Calculated properties

[DFT-r2SCAN] 1T-Nb2CS2 (P-3m1), +2.25% shear strain between [1-100] and [0001]: electronic density of states near the Fermi level (within about 0.2 eV) = 0.288 states/eV per atom
[DFT-PBEsol] rhombohedral NiCr2TiSe6 (nickel chromium titanium selenide) (R3): electronic density of states near the Fermi level (within about 0.2 eV) = 0.439 states/eV per atom, spin polarization near EF = 18.30 %, maximum local spin moment = 2.498 μB